{"compound": "InGaSe3", "space_group": "P61", "method": "r2SCAN+rVV10", "in-plane (ab) hole effective mass [m_e]": 3.2, "hole mass parallel to the c-axis [m_e]": 1.3}